Compound & Symmetry & Method & Result \\
\hline
C14H14AgClN4O6 & C2/c, no. 15 & r2SCAN+rVV10 & Ag 4d electron count per atom (filled states) 9.8; occupied Ag 4d band center relative to the valence band maximum -1.89 eV; C 2p electron count per atom (filled states) 2.7; occupied C 2p band center relative to the valence band maximum -5.78 eV; O 2p electron count per atom (filled states) 4.7; occupied O 2p band center relative to the valence band maximum -3.73 eV \\
Rb3La2PuO6 & C2/m, no. 12 & r2SCAN+U & Rb 4p electron count per atom (filled states) 5.9; occupied Rb 4p band center relative to the valence band maximum -12.44 eV; La 5d electron count per atom (filled states) 1.2; occupied La 5d band center relative to the valence band maximum -3.79 eV; La 4f electron count per atom (filled states) 0.2; occupied La 4f band center relative to the valence band maximum -2.99 eV \\